Calculated properties

Th$_{2}$(CN$_{2}$)N$_{2}$ [P-3m1] by r2SCAN meta-GGA -> formation energy -1.47 eV per atom
Cr$_{2}$Si$_{5}$O$_{12}$ [C222] by r2SCAN+U -> formation energy -2.81 eV per atom
CsFeSiO4 [F-43m] by r2SCAN+U -> density 3.60 g/cm³
ThCoGa$_{4}$ [Cmcm] by r2SCAN meta-GGA -> magnetic moment 0.00 μB per atom
Rb$_{2}$SrHfO$_{4}$ [P2/c], compare: mixture by DFT-LDA -> volume in LDA 16.13 Å³ per atom, formation energy in LDA -2.839 eV per atom
NaNbTeO$_{6}$ [R3] by r2SCAN meta-GGA -> formation energy -1.96 eV per atom
calcium carbonate (CaCO$_{3}$) [R32] by optB86b-vdW -> computed band gap 5.08 eV
Tl$_{2}$HSBr [P2$_{1}$/m] by r2SCAN+rVV10 -> density 6.70 g/cm³, energy above competing phases 14 meV/atom, cohesive energy 2.87 eV/atom